{"formula": "rock-salt SrO", "sg": "Fm-3m", "xc": "r2SCAN+rVV10", "crystal density [g/cc]": 5.06, "cohesive energy of the solid [eV atom⁻¹]": 5.42, "lab value": "density = 5.1 g/cm³ (rock-salt), cohesive energy = 240 kcal/mol"}
{"formula": "Ca16FeSi7O32", "sg": "P1", "xc": "r2SCAN0", "mean atomic volume [Å3/atom]": 12.2}
{"formula": "ZnCd3Se4", "sg": "P-43m", "xc": "r2SCAN+rVV10", "net spin moment [μ_B/atom]": 0.00}
{"formula": "Ir2SbO6", "sg": "C2/m", "xc": "r2SCAN+rVV10", "maximum on-site magnetic moment [Bohr magnetons]": 0.26, "magnetization [T]": 0.00}